thiophene adsorbed on amorphous Si3N4 with 4.3 NH2 and 4.3 NH per nm², 0.86 intact molecules per nm²
functional: r2SCAN+rVV10
remark: one small patch, and a learned potential made the glass; the surface is metastable, as it has a lower form
shortest nonbonded S···H distance between adsorbate S and surface H: 2.83 Å

heavily In-doped ZnO (P6₃mc) at a doping level of 8.8×10²⁰ cm⁻³ (2.08% of Zn replaced), periodic dopants in the neutral charge state, lattice vectors of the r2SCAN-relaxed undoped host, spin-orbit effects omitted
functional: TASK on r2SCAN geometries
remark: not checked against measurements
calculated band gap of the pristine host: 2.066 eV

amorphous SiO2 of ordinary density, built by bond switching, reaction Si-O + H2O → Si-OH + H-O of one molecule with one Si-O bond, at one 1.61 Å bond picked as typical, with the attacked Si bonded to 4 O, and the leaving O to 2 Si at an angle of 166° to the bond
functional: r2SCAN+rVV10
remark: the glass is a bond-switching model
zero-point energy correction to the pre-reaction complex energy (relative to the free gas and the empty glass): 0.06 eV

gas-phase dissociative electron attachment e⁻ + tBuNH2 → NHtBu⁻ + H, parent molecule: tert-butylamine
functional: ωB97M-V//ωB97X-D3(BJ)
remark: not checked against measurements
0 K thermochemical threshold energy: 3.52 eV

AlSb (aluminum antimonide) [F-43m], Zn_Al, dopant-favourable growth limit, (Δμ_Zn, Δμ_Al) = (0, -0.37) eV with respect to the elements
functional: r2SCAN+rVV10 with HSE06 band edges
remark: not checked against measurements
defect formation energy of the -1 charge state for EF at the valence band edge: 0.81 eV
formation energy with the Fermi level at midgap: -0.07 eV

the reaction Co(acac)* + H* → Co* + Hacac* on Co(0001), Hacac: acetylacetone (enol), acac: acetylacetonate
functional: RPBE//rev-vdW-DF2
remark: only an estimate, as no saddle converged
barrier height from the separately adsorbed reactants: 1.26 eV

dissociative electron attachment to gas-phase MoF2Cl4 yielding MoF2Cl3⁻ + Cl
functional: r2SCAN-D4//ωB97X-D3(BJ)
remark: not checked against measurements
0 K thermochemical threshold energy: -1.71 eV

reaction MoO2Cl2(g) + 3/8 (CH3)2NNH2(g) → Mo(s) + 3/4 CO2(g) + 3/8 N2(g) + 2 HCl(g) + 1/2 H2O(g)
functional: ωB97M-V with measured sublimation enthalpies
remark: this method missed its lab check
ΔHr at 298 K: -0.69 eV

dangling bond of As3≡Ga• type near the GaAs(110)/HfO2 interface, 1.0 Å into the GaAs from interface 2, the lower (110) face of GaAs against HfO2, total charge +1, reaction: Ga-H + H on an anion → bare Ga + H2
functional: HISS
remark: one path at one site in one model; the reactants have a lower arrangement; not checked against measurements
ΔE‡ (forward): 0.15 eV
energy difference between final and initial states, E_f − Ei: -0.40 eV

amorphous In-Ga-Zn oxide (In:Ga:Zn = 4:1:1), In atom (bonded to 5 O and 1 H; to 6 O without the defect; 2.28 Å from the defect) at an O vacancy holding one H (charge +1; as H on metal; the missing O was bonded to 2 In, 1 Ga and 1 Zn; nearest metals Ga at 2.0 Å, Zn at 2.2 Å, In at 2.4 Å, In at 2.6 Å and In at 2.8 Å)
functional: LAK on r2SCAN geometries
remark: such values missed their lab check, which had only other elements; a learned potential made the glass
¹¹⁵In C_Q: 268 MHz

w-aluminum nitride, Ce_Al, defect charge +1, conc. 1E20 cm-3, w/o free-carrier scattering, directional avg.
functional: r2SCAN + T-matrix and Boltzmann transport
remark: this method missed its lab check on dopants that give free carriers; the defect's scattering is probably a little low
lattice thermal conductivity at 300 K with defect scattering from force-constant changes only: 138 W/(m·K)

reaction 2 NH2* → NH3* + NH* on N-terminated ε-TaN(10-11)
functional: harmonic transition-state theory on rev-vdW-DF2
remark: this method missed its lab check on barriers
base-10 logarithm of the per-site forward rate constant in s⁻¹ at 200 °C and unit coverages: 0.3
base-10 logarithm of the per-site forward rate constant in s⁻¹ at 300 °C and unit coverages: 2.5
base-10 logarithm of the per-site forward rate constant in s⁻¹ at 400 °C and unit coverages: 4.0
lg(k_rev/s⁻¹) at 300 °C, site-normalised, unit coverages: 6.5